## cesium sodium mercury telluride CsNaHgTe2 in No. 119, neutral Hg monovacancy, 45 atoms per supercell
DFT-PBEsol results
computed maximum gap around the Fermi energy: 0.448 eV
computed energy gap between occupied and unoccupied states: 0.000 eV

## Bi2O2Se in I4/mmm, Nb substituting for Bi, 1 in 10
DFT-HSE06 results
remark: doubtful: the moment doesn't fit the electron count, so bands are partly filled on this k-mesh
computed maximum gap around the Fermi energy: 0.720 eV
computed energy gap between occupied and unoccupied states: 0.000 eV
M_tot per cell: 1.75 μ_B
maximum spin magnetic moment on a single atom: 1.267 μ_B